Simulation summary

## Sn4Ge2Se3Te3 [P2/m], at 4 GPa
r2SCAN results
longest Te–X distance (X = first-shell neighbor): 3.020 Å
volume change: -6.639 %

## WTe2 (tungsten ditelluride) [Pmn21], -3.6% biaxial strain in the (001) plane
r2SCAN+D3(BJ) results
longest Te–X distance (X = first-shell neighbor): 2.785 Å
ε⊥ (normal to the (001) plane): 2.897 %

## Hg2ZnTe3 [C2], +2% biaxial strain in the (100) plane
PBEsol results
longest Te–X distance (X = first-shell neighbor): 3.137 Å
ε⊥ (normal to the (100) plane): -1.640 %

## InTe (indium monotelluride) [C2/m], +1.5% biaxial strain in the (001) plane
PBE+D3(BJ) results
longest Te–X distance (X = first-shell neighbor): 2.956 Å
ε⊥ (normal to the (001) plane): -2.663 %

## MoTe2 [P21/m], +1% uniaxial strain along [010]
r2SCAN+D3(BJ) results
longest Te–X distance (X = first-shell neighbor): 2.820 Å
average transverse strain: -0.494 %

## SnGeSb4Te8 [C2/m], -1.6% biaxial strain in the (100) plane
PBE results
longest Te–X distance (X = first-shell neighbor): 3.355 Å
ε⊥ (normal to the (100) plane): 1.701 %

## SbVTe4 [Pmn21], -3% biaxial strain in the (001) plane
PBE+D3(BJ) results
longest Te–X distance (X = first-shell neighbor): 3.245 Å

## WMo3Te8 [Pmm2], -2% uniaxial strain along [001]
rev-vdW-DF2 results
longest Te–X distance (X = first-shell neighbor): 2.736 Å
average transverse strain: 0.431 %